Relaxed structures from a DFT study of these cases:
- a 2-atom Fe cluster on bare tetragonal W2N(001), of the β-Mo2N type
- a single Fe adatom on bare tetragonal W2N(001), of the β-Mo2N type
- a 3-atom Fe cluster on bare tetragonal W2N(001), of the β-Mo2N type

They can include metastable forms and reference structures, such as a clean host or a free molecule. Learned potentials proposed many of the starting structures, and made any amorphous part.

A slab (FeN32W64), relaxed in PBEsol with the first 48 atoms held:
97
Lattice="12.1025 0 0 0 12.1025 0 0 0 24.8" pbc="T T F"
W 3.026 0 2
W 9.077 0 2
W 0 3.026 2
W 6.051 3.026 2
W 3.026 6.051 2
W 9.077 6.051 2
W 0 9.077 2
W 6.051 9.077 2
N 4.538 1.513 2.143
N 10.59 1.513 2.143
N 1.513 4.538 2.143
N 7.564 4.538 2.143
N 4.538 7.564 2.143
N 10.59 7.564 2.143
N 1.513 10.59 2.143
N 7.564 10.59 2.143
W 0 0 2.286
W 6.051 0 2.286
W 3.026 3.026 2.286
W 9.077 3.026 2.286
W 0 6.051 2.286
W 6.051 6.051 2.286
W 3.026 9.077 2.286
W 9.077 9.077 2.286
W 1.513 1.513 3.96
W 7.564 1.513 3.96
W 4.538 4.538 3.96
W 10.59 4.538 3.96
W 1.513 7.564 3.96
W 7.564 7.564 3.96
W 4.538 10.59 3.96
W 10.59 10.59 3.96
N 3.026 0 4.103
N 9.077 0 4.103
N 0 3.026 4.103
N 6.051 3.026 4.103
N 3.026 6.051 4.103
N 9.077 6.051 4.103
N 0 9.077 4.103
N 6.051 9.077 4.103
W 4.538 1.513 4.246
W 10.59 1.513 4.246
W 1.513 4.538 4.246
W 7.564 4.538 4.246
W 4.538 7.564 4.246
W 10.59 7.564 4.246
W 1.513 10.59 4.246
W 7.564 10.59 4.246
W 0.014 0 6.118
W 6.047 0.006 6.13
N 1.521 1.509 6.067
N 7.553 1.521 6.063
W 3.037 3.022 6.13
W 9.117 2.974 6.091
N 4.54 4.538 6.09
N 10.589 4.536 6.058
W 12.096 6.051 6.122
N 1.511 7.571 6.057
N 7.547 7.55 6.073
W 3.004 9.119 6.1
W 9.086 9.099 6.121
N 4.544 10.59 6.061
N 10.589 10.596 6.068
W 3.028 0 6.327
W 9.094 0.007 6.316
W 6.003 3.008 6.348
W 12.099 3.014 6.312
W 2.996 6.049 6.305
W 6.046 6.037 6.251
W 9.085 6.073 6.308
W 0.016 9.103 6.307
W 6.076 9.081 6.338
W 7.662 4.474 7.919
W 10.603 7.585 7.947
W 4.543 1.492 7.978
W 10.606 1.509 7.969
W 1.462 4.532 7.951
W 10.602 4.535 8.049
W 1.46 7.583 8.047
W 1.513 10.591 7.973
W 7.571 10.608 7.963
W 1.49 1.505 8.061
W 7.58 1.507 8.058
W 4.332 4.512 8.143
W 4.384 7.532 8.056
W 7.738 7.713 8.082
W 4.557 10.584 8.059
W 10.637 10.633 8.064
N 0.018 0.012 8.342
N 6.058 0.001 8.336
N 9.146 2.96 8.336
N 12.09 6.058 8.324
N 2.982 9.123 8.313
N 2.964 2.959 8.353
N 9.182 9.195 8.381
Fe 6.356 6.038 8.919
N 4.597 6.073 9.322

A slab (FeN32W64, net moment 2.5 μB), relaxed in r2SCAN+rVV10 with the first 48 atoms held:
97
Lattice="12.1025 0 0 0 12.1025 0 0 0 24.8" pbc="T T F"
W 3.026 0 2
W 9.077 0 2
W 0 3.026 2
W 6.051 3.026 2
W 3.026 6.051 2
W 9.077 6.051 2
W 0 9.077 2
W 6.051 9.077 2
N 4.538 1.513 2.143
N 10.59 1.513 2.143
N 1.513 4.538 2.143
N 7.564 4.538 2.143
N 4.538 7.564 2.143
N 10.59 7.564 2.143
N 1.513 10.59 2.143
N 7.564 10.59 2.143
W 0 0 2.286
W 6.051 0 2.286
W 3.026 3.026 2.286
W 9.077 3.026 2.286
W 0 6.051 2.286
W 6.051 6.051 2.286
W 3.026 9.077 2.286
W 9.077 9.077 2.286
W 1.513 1.513 3.96
W 7.564 1.513 3.96
W 4.538 4.538 3.96
W 10.59 4.538 3.96
W 1.513 7.564 3.96
W 7.564 7.564 3.96
W 4.538 10.59 3.96
W 10.59 10.59 3.96
N 3.026 0 4.103
N 9.077 0 4.103
N 0 3.026 4.103
N 6.051 3.026 4.103
N 3.026 6.051 4.103
N 9.077 6.051 4.103
N 0 9.077 4.103
N 6.051 9.077 4.103
W 4.538 1.513 4.246
W 10.59 1.513 4.246
W 1.513 4.538 4.246
W 7.564 4.538 4.246
W 4.538 7.564 4.246
W 10.59 7.564 4.246
W 1.513 10.59 4.246
W 7.564 10.59 4.246
W 0.01 0.003 6.129
W 6.044 0.007 6.133
N 1.513 1.505 6.071
N 7.557 1.519 6.063
W 3.03 3.017 6.131
W 9.113 2.978 6.079
N 4.526 4.535 6.089
N 10.588 4.538 6.063
W 0.004 6.043 6.129
N 7.532 7.539 6.082
N 1.515 7.576 6.064
W 3.013 9.111 6.107
W 9.089 9.095 6.121
N 4.545 10.596 6.068
N 10.582 10.589 6.073
W 9.099 0.018 6.335
W 12.096 3.022 6.335
W 2.991 6.047 6.331
W 6.033 6.038 6.263
W 9.078 6.082 6.326
W 0.024 9.111 6.329
W 3.027 -0.001 6.35
W 6.003 3.01 6.358
W 6.074 9.07 6.354
W 7.622 4.506 7.929
W 10.603 7.58 7.946
W 4.541 1.497 7.982
W 10.585 1.521 7.978
W 1.472 4.526 7.957
W 1.515 10.583 7.983
W 7.559 10.61 7.96
W 1.491 1.516 8.076
W 7.57 1.512 8.069
W 10.594 4.561 8.064
W 4.444 7.494 8.067
W 1.457 7.596 8.065
W 7.718 7.716 8.096
W 4.55 10.568 8.075
W 10.627 10.636 8.079
W 4.389 4.546 8.167
N 9.114 2.998 8.322
N 3.004 9.095 8.338
N 0.018 0.019 8.361
N 6.051 0.001 8.356
N 2.988 2.982 8.361
N 12.1 6.057 8.353
N 9.166 9.183 8.393
Fe 6.385 6.02 9.309
N 4.536 6.07 9.404

A slab (FeN32W64, net moment 2.1 μB), relaxed in RPBE with the first 48 atoms held:
97
Lattice="12.1025 0 0 0 12.1025 0 0 0 24.8" pbc="T T F"
W 3.026 0 2
W 9.077 0 2
W 0 3.026 2
W 6.051 3.026 2
W 3.026 6.051 2
W 9.077 6.051 2
W 0 9.077 2
W 6.051 9.077 2
N 4.538 1.513 2.143
N 10.59 1.513 2.143
N 1.513 4.538 2.143
N 7.564 4.538 2.143
N 4.538 7.564 2.143
N 10.59 7.564 2.143
N 1.513 10.59 2.143
N 7.564 10.59 2.143
W 0 0 2.286
W 6.051 0 2.286
W 3.026 3.026 2.286
W 9.077 3.026 2.286
W 0 6.051 2.286
W 6.051 6.051 2.286
W 3.026 9.077 2.286
W 9.077 9.077 2.286
W 1.513 1.513 3.96
W 7.564 1.513 3.96
W 4.538 4.538 3.96
W 10.59 4.538 3.96
W 1.513 7.564 3.96
W 7.564 7.564 3.96
W 4.538 10.59 3.96
W 10.59 10.59 3.96
N 3.026 0 4.103
N 9.077 0 4.103
N 0 3.026 4.103
N 6.051 3.026 4.103
N 3.026 6.051 4.103
N 9.077 6.051 4.103
N 0 9.077 4.103
N 6.051 9.077 4.103
W 4.538 1.513 4.246
W 10.59 1.513 4.246
W 1.513 4.538 4.246
W 7.564 4.538 4.246
W 4.538 7.564 4.246
W 10.59 7.564 4.246
W 1.513 10.59 4.246
W 7.564 10.59 4.246
N 1.517 1.506 6.13
N 7.556 1.519 6.125
N 4.529 4.539 6.149
N 10.591 4.537 6.12
N 1.516 7.575 6.121
N 7.546 7.551 6.143
N 4.545 10.59 6.128
N 10.589 10.596 6.133
W 0.011 0.002 6.205
W 6.048 0.001 6.208
W 3.027 3.019 6.205
W 9.108 2.98 6.156
W 0.004 6.048 6.202
W 3.017 9.105 6.182
W 9.086 9.092 6.195
W 6.03 6.046 6.304
W 3.029 -0.001 6.42
W 9.089 0.01 6.407
W 6.014 3.025 6.432
W 12.099 3.02 6.402
W 3.005 6.053 6.403
W 9.077 6.072 6.395
W 0.014 9.099 6.399
W 6.077 9.07 6.429
W 4.544 1.505 8.092
W 10.589 1.52 8.088
W 1.478 4.526 8.067
W 7.605 4.542 8.07
W 10.599 7.575 8.062
W 1.512 10.586 8.092
W 7.562 10.602 8.08
W 1.491 1.508 8.17
W 7.571 1.519 8.164
W 10.587 4.543 8.154
W 4.465 7.489 8.183
W 1.471 7.583 8.155
W 7.694 7.67 8.209
W 4.549 10.575 8.169
W 10.614 10.613 8.173
W 4.418 4.549 8.265
N 0.006 0.007 8.493
N 6.055 0.002 8.488
N 2.992 2.987 8.482
N 9.098 3.006 8.462
N 12.094 6.052 8.476
N 3.011 9.09 8.465
N 9.14 9.155 8.53
Fe 6.435 6.02 9.531
N 4.598 6.056 9.545

A slab (Fe2N32W64, net moment 2.4 μB), relaxed in PBEsol with the first 48 atoms held:
98
Lattice="12.1025 0 0 0 12.1025 0 0 0 24.8" pbc="T T F"
W 3.026 0 2
W 9.077 0 2
W 0 3.026 2
W 6.051 3.026 2
W 3.026 6.051 2
W 9.077 6.051 2
W 0 9.077 2
W 6.051 9.077 2
N 4.538 1.513 2.143
N 10.59 1.513 2.143
N 1.513 4.538 2.143
N 7.564 4.538 2.143
N 4.538 7.564 2.143
N 10.59 7.564 2.143
N 1.513 10.59 2.143
N 7.564 10.59 2.143
W 0 0 2.286
W 6.051 0 2.286
W 3.026 3.026 2.286
W 9.077 3.026 2.286
W 0 6.051 2.286
W 6.051 6.051 2.286
W 3.026 9.077 2.286
W 9.077 9.077 2.286
W 1.513 1.513 3.96
W 7.564 1.513 3.96
W 4.538 4.538 3.96
W 10.59 4.538 3.96
W 1.513 7.564 3.96
W 7.564 7.564 3.96
W 4.538 10.59 3.96
W 10.59 10.59 3.96
N 3.026 0 4.103
N 9.077 0 4.103
N 0 3.026 4.103
N 6.051 3.026 4.103
N 3.026 6.051 4.103
N 9.077 6.051 4.103
N 0 9.077 4.103
N 6.051 9.077 4.103
W 4.538 1.513 4.246
W 10.59 1.513 4.246
W 1.513 4.538 4.246
W 7.564 4.538 4.246
W 4.538 7.564 4.246
W 10.59 7.564 4.246
W 1.513 10.59 4.246
W 7.564 10.59 4.246
N 1.526 1.528 6.082
N 7.563 1.521 6.051
W 9.068 3.038 6.119
N 4.537 4.542 6.079
N 10.578 4.548 6.054
W 6.05 6.04 6.125
W 12.069 6.076 6.1
N 1.51 7.567 6.056
N 7.571 7.553 6.061
W 3.048 9.083 6.12
W 9.08 9.055 6.116
N 4.543 10.593 6.063
N 10.586 10.588 6.063
W 6.11 12.034 6.081
W 12.087 12.081 6.112
W 2.999 0.003 6.333
W 3.035 3.026 6.265
W 12.086 3.044 6.305
W 6.094 3.099 6.316
W 3.039 6.097 6.311
W 9.076 6.051 6.329
W 12.061 9.048 6.304
W 6.07 9.059 6.313
W 9.052 12.07 6.298
W 4.675 1.463 7.945
W 7.583 1.503 8.044
W 10.528 1.507 7.951
W 7.578 4.532 7.976
W 1.481 7.622 8.047
W 4.552 7.602 7.966
W 10.601 7.563 7.977
W 1.507 10.606 8.023
W 7.577 10.569 7.97
W 1.249 1.419 8.095
W 10.608 4.511 8.051
W 1.548 4.655 8.054
W 4.551 4.684 8.136
W 7.558 7.581 8.056
W 10.524 10.54 8.057
W 4.491 10.586 8.086
N 9.068 3.038 8.332
N 6.1 6.086 8.344
N 12.068 6.08 8.318
N 3.025 9.042 8.303
N 9.062 9.033 8.346
N 6.151 12.023 8.279
N 11.927 12.012 8.33
Fe 3.034 2.67 9.008
Fe 3.01 0.184 9.297
N 3.002 4.442 9.33

A slab (Fe2N32W64, net moment 4.8 μB), relaxed in r2SCAN+rVV10 with the first 48 atoms held:
98
Lattice="12.1025 0 0 0 12.1025 0 0 0 24.8" pbc="T T F"
W 3.026 0 2
W 9.077 0 2
W 0 3.026 2
W 6.051 3.026 2
W 3.026 6.051 2
W 9.077 6.051 2
W 0 9.077 2
W 6.051 9.077 2
N 4.538 1.513 2.143
N 10.59 1.513 2.143
N 1.513 4.538 2.143
N 7.564 4.538 2.143
N 4.538 7.564 2.143
N 10.59 7.564 2.143
N 1.513 10.59 2.143
N 7.564 10.59 2.143
W 0 0 2.286
W 6.051 0 2.286
W 3.026 3.026 2.286
W 9.077 3.026 2.286
W 0 6.051 2.286
W 6.051 6.051 2.286
W 3.026 9.077 2.286
W 9.077 9.077 2.286
W 1.513 1.513 3.96
W 7.564 1.513 3.96
W 4.538 4.538 3.96
W 10.59 4.538 3.96
W 1.513 7.564 3.96
W 7.564 7.564 3.96
W 4.538 10.59 3.96
W 10.59 10.59 3.96
N 3.026 0 4.103
N 9.077 0 4.103
N 0 3.026 4.103
N 6.051 3.026 4.103
N 3.026 6.051 4.103
N 9.077 6.051 4.103
N 0 9.077 4.103
N 6.051 9.077 4.103
W 4.538 1.513 4.246
W 10.59 1.513 4.246
W 1.513 4.538 4.246
W 7.564 4.538 4.246
W 4.538 7.564 4.246
W 10.59 7.564 4.246
W 1.513 10.59 4.246
W 7.564 10.59 4.246
N 1.534 1.538 6.095
N 7.558 1.52 6.055
W 9.06 3.038 6.126
N 10.572 4.546 6.061
N 4.54 4.551 6.084
W 6.06 6.04 6.125
W 12.072 6.069 6.101
N 1.506 7.567 6.056
N 7.578 7.556 6.065
W 3.059 9.075 6.12
W 9.08 9.058 6.122
N 4.543 10.598 6.07
N 10.594 10.599 6.068
W 6.099 12.05 6.07
W 0 12.084 6.122
W 3.033 3.033 6.253
W 12.098 3.047 6.325
W 6.081 3.089 6.339
W 3.032 6.09 6.324
W 12.053 9.04 6.321
W 6.068 9.06 6.325
W 9.045 12.07 6.317
W 2.994 0.003 6.357
W 9.082 6.055 6.351
W 10.543 1.52 7.948
W 4.628 1.473 7.979
W 7.574 4.536 7.978
W 4.559 7.592 7.961
W 10.606 7.563 7.986
W 1.507 10.584 8.03
W 7.565 10.586 7.973
W 1.266 1.424 8.115
W 7.58 1.517 8.059
W 10.62 4.511 8.066
W 1.578 4.618 8.067
W 1.474 7.614 8.056
W 7.548 7.591 8.069
W 4.485 10.566 8.104
W 10.522 10.551 8.069
W 4.528 4.659 8.159
N 12.085 6.063 8.34
N 3.028 9.019 8.321
N 6.126 12.043 8.263
N 11.934 12.021 8.347
N 9.068 3.042 8.358
N 6.092 6.071 8.357
N 9.059 9.035 8.367
Fe 2.981 0.102 9.411
Fe 3.066 2.68 9.352
N 2.999 4.516 9.394

A slab (Fe2N32W64, net moment 1.2 μB), relaxed in RPBE with the first 48 atoms held:
98
Lattice="12.1025 0 0 0 12.1025 0 0 0 24.8" pbc="T T F"
W 3.026 0 2
W 9.077 0 2
W 0 3.026 2
W 6.051 3.026 2
W 3.026 6.051 2
W 9.077 6.051 2
W 0 9.077 2
W 6.051 9.077 2
N 4.538 1.513 2.143
N 10.59 1.513 2.143
N 1.513 4.538 2.143
N 7.564 4.538 2.143
N 4.538 7.564 2.143
N 10.59 7.564 2.143
N 1.513 10.59 2.143
N 7.564 10.59 2.143
W 0 0 2.286
W 6.051 0 2.286
W 3.026 3.026 2.286
W 9.077 3.026 2.286
W 0 6.051 2.286
W 6.051 6.051 2.286
W 3.026 9.077 2.286
W 9.077 9.077 2.286
W 1.513 1.513 3.96
W 7.564 1.513 3.96
W 4.538 4.538 3.96
W 10.59 4.538 3.96
W 1.513 7.564 3.96
W 7.564 7.564 3.96
W 4.538 10.59 3.96
W 10.59 10.59 3.96
N 3.026 0 4.103
N 9.077 0 4.103
N 0 3.026 4.103
N 6.051 3.026 4.103
N 3.026 6.051 4.103
N 9.077 6.051 4.103
N 0 9.077 4.103
N 6.051 9.077 4.103
W 4.538 1.513 4.246
W 10.59 1.513 4.246
W 1.513 4.538 4.246
W 7.564 4.538 4.246
W 4.538 7.564 4.246
W 10.59 7.564 4.246
W 1.513 10.59 4.246
W 7.564 10.59 4.246
N 1.523 1.531 6.147
N 7.558 1.52 6.113
N 4.533 4.549 6.145
N 10.58 4.543 6.119
N 1.507 7.567 6.113
N 7.572 7.555 6.123
N 4.541 10.594 6.124
N 10.582 10.593 6.124
W 9.07 3.029 6.198
W 6.054 6.041 6.199
W 12.08 6.062 6.177
W 3.05 9.08 6.196
W 9.078 9.064 6.196
W 6.095 12.049 6.152
W 12.09 12.097 6.185
W 3.025 3.042 6.319
W 2.999 0.002 6.417
W 12.088 3.025 6.402
W 6.071 3.075 6.411
W 9.076 6.05 6.414
W 3.025 6.079 6.4
W 12.061 9.049 6.381
W 6.065 9.059 6.395
W 9.06 12.089 6.39
W 4.591 1.483 8.095
W 10.563 1.519 8.07
W 7.57 4.533 8.087
W 1.47 7.616 8.144
W 4.557 7.597 8.072
W 10.6 7.569 8.086
W 1.52 10.602 8.135
W 7.572 10.584 8.08
W 1.367 1.417 8.228
W 7.571 1.521 8.15
W 10.608 4.521 8.157
W 1.581 4.615 8.187
W 7.557 7.59 8.162
W 4.5 10.607 8.196
W 10.543 10.55 8.16
W 4.52 4.65 8.263
N 3.032 9.032 8.44
N 6.125 12.06 8.416
N 9.071 3.036 8.49
N 6.092 6.074 8.481
N 12.083 6.067 8.469
N 9.067 9.048 8.502
N 11.966 12.044 8.459
Fe 3.056 2.685 9.444
N 3.011 4.526 9.548
Fe 3 0.084 9.644

A slab (Fe3N32W64, net moment 2.2 μB), relaxed in PBEsol with the first 48 atoms held:
99
Lattice="12.1025 0 0 0 12.1025 0 0 0 24.8" pbc="T T F"
W 3.026 0 2
W 9.077 0 2
W 0 3.026 2
W 6.051 3.026 2
W 3.026 6.051 2
W 9.077 6.051 2
W 0 9.077 2
W 6.051 9.077 2
N 4.538 1.513 2.143
N 10.59 1.513 2.143
N 1.513 4.538 2.143
N 7.564 4.538 2.143
N 4.538 7.564 2.143
N 10.59 7.564 2.143
N 1.513 10.59 2.143
N 7.564 10.59 2.143
W 0 0 2.286
W 6.051 0 2.286
W 3.026 3.026 2.286
W 9.077 3.026 2.286
W 0 6.051 2.286
W 6.051 6.051 2.286
W 3.026 9.077 2.286
W 9.077 9.077 2.286
W 1.513 1.513 3.96
W 7.564 1.513 3.96
W 4.538 4.538 3.96
W 10.59 4.538 3.96
W 1.513 7.564 3.96
W 7.564 7.564 3.96
W 4.538 10.59 3.96
W 10.59 10.59 3.96
N 3.026 0 4.103
N 9.077 0 4.103
N 0 3.026 4.103
N 6.051 3.026 4.103
N 3.026 6.051 4.103
N 9.077 6.051 4.103
N 0 9.077 4.103
N 6.051 9.077 4.103
W 4.538 1.513 4.246
W 10.59 1.513 4.246
W 1.513 4.538 4.246
W 7.564 4.538 4.246
W 4.538 7.564 4.246
W 10.59 7.564 4.246
W 1.513 10.59 4.246
W 7.564 10.59 4.246
N 1.514 1.525 6.068
N 7.549 1.497 6.069
W 3 3.053 6.096
W 9.056 3.084 6.07
N 10.598 4.538 6.052
N 4.526 4.555 6.051
W 0.031 6.044 6.104
W 6.019 6.06 6.104
N 1.524 7.549 6.05
N 7.554 7.566 6.052
W 9.097 9.019 6.07
W 3.05 9.051 6.095
N 4.536 10.58 6.068
N 10.603 10.607 6.068
W 12.084 0.022 6.248
W 6.068 12.082 6.249
W 3.026 0.002 6.294
W 9.076 0.001 6.341
W 0.078 3.085 6.311
W 6.038 3.053 6.294
W 3.025 6.052 6.332
W 9.076 6.052 6.278
W 5.972 9.018 6.311
W 0.012 9.052 6.294
W 10.554 1.684 7.948
W 7.599 10.42 7.949
W 4.485 1.48 8.039
W 4.571 4.516 8.045
W 1.52 4.551 7.976
W 7.557 4.622 7.951
W 10.614 4.62 8.045
W 7.539 7.485 8.045
W 10.595 7.482 7.95
W 1.479 7.589 8.044
W 4.53 7.554 7.976
W 1.565 10.625 8.037
W 1.613 1.536 8.123
W 7.647 1.791 8.075
W 10.505 10.314 8.075
W 4.438 10.569 8.123
N 3.038 3.088 8.327
N 6.001 6.043 8.341
N 0.049 6.063 8.341
N 3.012 9.018 8.326
N 9.1 3.267 8.354
N 9.052 8.838 8.354
Fe 11.696 0.006 8.987
Fe 6.457 12.098 8.986
Fe 9.077 0.001 9.092
N 4.69 0.015 9.309
N 1.361 12.089 9.308

A slab (Fe3N32W64, net moment 1.5 μB), relaxed in PBEsol with the first 48 atoms held:
99
Lattice="12.1025 0 0 0 12.1025 0 0 0 24.8" pbc="T T F"
W 3.026 0 2
W 9.077 0 2
W 0 3.026 2
W 6.051 3.026 2
W 3.026 6.051 2
W 9.077 6.051 2
W 0 9.077 2
W 6.051 9.077 2
N 4.538 1.513 2.143
N 10.59 1.513 2.143
N 1.513 4.538 2.143
N 7.564 4.538 2.143
N 4.538 7.564 2.143
N 10.59 7.564 2.143
N 1.513 10.59 2.143
N 7.564 10.59 2.143
W 0 0 2.286
W 6.051 0 2.286
W 3.026 3.026 2.286
W 9.077 3.026 2.286
W 0 6.051 2.286
W 6.051 6.051 2.286
W 3.026 9.077 2.286
W 9.077 9.077 2.286
W 1.513 1.513 3.96
W 7.564 1.513 3.96
W 4.538 4.538 3.96
W 10.59 4.538 3.96
W 1.513 7.564 3.96
W 7.564 7.564 3.96
W 4.538 10.59 3.96
W 10.59 10.59 3.96
N 3.026 0 4.103
N 9.077 0 4.103
N 0 3.026 4.103
N 6.051 3.026 4.103
N 3.026 6.051 4.103
N 9.077 6.051 4.103
N 0 9.077 4.103
N 6.051 9.077 4.103
W 4.538 1.513 4.246
W 10.59 1.513 4.246
W 1.513 4.538 4.246
W 7.564 4.538 4.246
W 4.538 7.564 4.246
W 10.59 7.564 4.246
W 1.513 10.59 4.246
W 7.564 10.59 4.246
W 12.092 0.038 6.101
N 1.495 1.529 6.05
N 7.574 1.511 6.068
W 9.103 2.999 6.095
W 2.999 3.053 6.096
N 4.529 4.54 6.068
N 10.608 4.522 6.05
W 0.01 6.013 6.101
N 1.516 7.551 6.054
N 7.55 7.551 6.085
W 2.978 9.089 6.078
W 9.125 9.065 6.078
N 4.553 10.603 6.086
N 10.587 10.603 6.054
W 6.022 6.087 6.25
W 6.08 12.067 6.25
W 3.003 0.019 6.286
W 9.143 0.085 6.31
W 0 3.026 6.336
W 6.051 3.026 6.296
W 2.96 5.966 6.31
W 9.1 6.032 6.285
W 0 9.077 6.264
W 6.051 9.077 6.362
W 1.55 1.476 8.044
W 10.6 1.521 7.979
W 4.577 1.558 8.036
W 1.503 4.53 7.979
W 7.526 4.493 8.036
W 10.553 4.575 8.044
W 1.405 7.55 8.047
W 4.317 7.584 7.959
W 10.693 7.557 7.955
W 1.41 10.597 7.955
W 7.786 10.57 7.959
W 10.697 10.604 8.047
W 7.588 1.615 8.123
W 4.515 4.437 8.123
W 7.917 7.616 8.094
W 4.185 10.538 8.094
N 0.012 0.063 8.341
N 2.972 3.01 8.33
N 9.131 3.041 8.33
N 12.09 5.988 8.341
N 2.755 9.051 8.377
N 9.348 9.103 8.378
Fe 6.051 9.077 8.82
Fe 6.054 6.477 8.953
Fe 6.049 11.677 8.953
N 6.043 1.339 9.305
N 6.06 4.712 9.305

A slab (Fe3N32W64, net moment 7.9 μB), relaxed in r2SCAN+rVV10 with the first 48 atoms held:
99
Lattice="12.1025 0 0 0 12.1025 0 0 0 24.8" pbc="T T F"
W 3.026 0 2
W 9.077 0 2
W 0 3.026 2
W 6.051 3.026 2
W 3.026 6.051 2
W 9.077 6.051 2
W 0 9.077 2
W 6.051 9.077 2
N 4.538 1.513 2.143
N 10.59 1.513 2.143
N 1.513 4.538 2.143
N 7.564 4.538 2.143
N 4.538 7.564 2.143
N 10.59 7.564 2.143
N 1.513 10.59 2.143
N 7.564 10.59 2.143
W 0 0 2.286
W 6.051 0 2.286
W 3.026 3.026 2.286
W 9.077 3.026 2.286
W 0 6.051 2.286
W 6.051 6.051 2.286
W 3.026 9.077 2.286
W 9.077 9.077 2.286
W 1.513 1.513 3.96
W 7.564 1.513 3.96
W 4.538 4.538 3.96
W 10.59 4.538 3.96
W 1.513 7.564 3.96
W 7.564 7.564 3.96
W 4.538 10.59 3.96
W 10.59 10.59 3.96
N 3.026 0 4.103
N 9.077 0 4.103
N 0 3.026 4.103
N 6.051 3.026 4.103
N 3.026 6.051 4.103
N 9.077 6.051 4.103
N 0 9.077 4.103
N 6.051 9.077 4.103
W 4.538 1.513 4.246
W 10.59 1.513 4.246
W 1.513 4.538 4.246
W 7.564 4.538 4.246
W 4.538 7.564 4.246
W 10.59 7.564 4.246
W 1.513 10.59 4.246
W 7.564 10.59 4.246
N 1.524 1.533 6.075
N 7.545 1.492 6.075
W 3.009 3.062 6.085
W 9.055 3.071 6.085
N 10.587 4.532 6.062
N 4.534 4.556 6.054
W 6.027 6.049 6.119
W 0.025 6.052 6.118
N 1.515 7.545 6.055
N 7.566 7.568 6.062
W 3.042 9.042 6.088
W 9.099 9.032 6.086
N 4.527 10.569 6.074
N 10.61 10.61 6.077
W 0.009 0.003 6.221
W 6.049 -0.001 6.218
W 3.029 0.003 6.308
W 9.084 0.006 6.345
W 6.052 3.035 6.323
W 0.072 3.074 6.331
W 9.077 6.051 6.311
W 5.982 9.031 6.331
W 0 9.07 6.323
W 3.025 6.051 6.359
W 7.568 10.524 7.947
W 4.505 1.449 8.043
W 10.587 1.579 7.953
W 1.517 4.537 7.985
W 7.557 4.582 7.956
W 10.599 7.522 7.955
W 4.535 7.566 7.983
W 1.545 10.654 8.039
W 1.586 1.498 8.149
W 7.67 1.71 8.105
W 4.582 4.512 8.06
W 10.616 4.584 8.059
W 7.541 7.522 8.058
W 1.475 7.594 8.06
W 10.479 10.392 8.105
W 4.467 10.601 8.146
N 3.04 3.062 8.318
N 9.115 3.202 8.348
N 3.013 9.042 8.323
N 6.018 6.046 8.363
N 0.036 6.061 8.361
N 9.039 8.903 8.354
N 4.633 0.015 9.371
Fe 9.073 0.015 9.361
Fe 11.7 0.003 9.449
N 1.42 12.087 9.373
Fe 6.456 12.093 9.449

A slab (Fe3N32W64, net moment 1.2 μB), relaxed in RPBE with the first 48 atoms held:
99
Lattice="12.1025 0 0 0 12.1025 0 0 0 24.8" pbc="T T F"
W 3.026 0 2
W 9.077 0 2
W 0 3.026 2
W 6.051 3.026 2
W 3.026 6.051 2
W 9.077 6.051 2
W 0 9.077 2
W 6.051 9.077 2
N 4.538 1.513 2.143
N 10.59 1.513 2.143
N 1.513 4.538 2.143
N 7.564 4.538 2.143
N 4.538 7.564 2.143
N 10.59 7.564 2.143
N 1.513 10.59 2.143
N 7.564 10.59 2.143
W 0 0 2.286
W 6.051 0 2.286
W 3.026 3.026 2.286
W 9.077 3.026 2.286
W 0 6.051 2.286
W 6.051 6.051 2.286
W 3.026 9.077 2.286
W 9.077 9.077 2.286
W 1.513 1.513 3.96
W 7.564 1.513 3.96
W 4.538 4.538 3.96
W 10.59 4.538 3.96
W 1.513 7.564 3.96
W 7.564 7.564 3.96
W 4.538 10.59 3.96
W 10.59 10.59 3.96
N 3.026 0 4.103
N 9.077 0 4.103
N 0 3.026 4.103
N 6.051 3.026 4.103
N 3.026 6.051 4.103
N 9.077 6.051 4.103
N 0 9.077 4.103
N 6.051 9.077 4.103
W 4.538 1.513 4.246
W 10.59 1.513 4.246
W 1.513 4.538 4.246
W 7.564 4.538 4.246
W 4.538 7.564 4.246
W 10.59 7.564 4.246
W 1.513 10.59 4.246
W 7.564 10.59 4.246
N 1.522 1.524 6.13
N 7.551 1.502 6.131
W 9.046 3.072 6.14
N 10.594 4.539 6.113
N 4.533 4.552 6.11
N 1.519 7.551 6.11
N 7.56 7.564 6.113
W 9.107 9.03 6.14
N 4.53 10.579 6.13
N 10.603 10.601 6.131
W 3.012 3.049 6.166
W 0.015 6.052 6.189
W 6.037 6.05 6.189
W 3.039 9.053 6.165
W 6.037 0.006 6.276
W 0.014 12.097 6.276
W 3.026 0 6.381
W 9.077 0 6.411
W 6.056 3.046 6.388
W 0.056 3.063 6.399
W 3.026 6.051 6.422
W 9.077 6.051 6.38
W 5.996 9.04 6.399
W 12.098 9.057 6.388
W 10.58 1.563 8.088
W 1.512 4.537 8.087
W 4.572 4.519 8.15
W 7.555 4.57 8.065
W 10.617 4.573 8.146
W 7.537 7.529 8.146
W 10.599 7.533 8.065
W 1.48 7.584 8.149
W 4.54 7.566 8.087
W 7.574 10.54 8.088
W 4.514 1.444 8.16
W 1.578 1.495 8.244
W 7.661 1.644 8.207
W 10.493 10.458 8.207
W 4.474 10.608 8.243
W 1.538 10.659 8.16
N 3.038 3.061 8.446
N 3.013 9.041 8.446
N 9.099 3.177 8.463
N 6.028 6.046 8.499
N 0.023 6.056 8.499
N 9.055 8.925 8.462
N 4.602 0.009 9.518
Fe 9.077 0 9.522
Fe 11.718 0.034 9.517
N 1.449 12.093 9.518
Fe 6.436 12.069 9.517
